Simulation summary

[r2SCAN+rVV10] Cu2NbSe4 in P-42m: ħω_p = 1.71 eV, v_F,rms = 2.18 ×10⁵ m/s, ρ_0λ product = 40.0 ×10⁻¹⁶ Ω m², minimum plasma frequency = 1.69 eV, highest plasma frequency ω_p in any direction = 1.73 eV, ρ_0λ along the best axis = 36.3 ×10⁻¹⁶ Ω m²
[r²SCAN] Ti6Si2B in P-62m: ħω_p = 2.99 eV, v_F,rms = 3.18 ×10⁵ m/s, ρ_0λ product = 17.6 ×10⁻¹⁶ Ω m², minimum plasma frequency = 1.86 eV, highest plasma frequency ω_p in any direction = 4.46 eV, ρ_0λ along the best axis = 7.99 ×10⁻¹⁶ Ω m²
[r²SCAN] rhombohedral Ca₄In₂Ga in R-3m: ħω_p = 2.67 eV, v_F,rms = 3.99 ×10⁵ m/s, ρ_0λ product = 30.2 ×10⁻¹⁶ Ω m², minimum plasma frequency = 2.34 eV, highest plasma frequency ω_p in any direction = 2.81 eV, ρ_0λ along the best axis = 26.5 ×10⁻¹⁶ Ω m²
[r²SCAN] orthorhombic Al₅Si in Cmmm: ħω_p = 10.87 eV, v_F,rms = 13.6 ×10⁵ m/s, ρ_0λ product = 6.00 ×10⁻¹⁶ Ω m², minimum plasma frequency = 10.63 eV, highest plasma frequency ω_p in any direction = 11.01 eV, ρ_0λ along the best axis = 5.81 ×10⁻¹⁶ Ω m²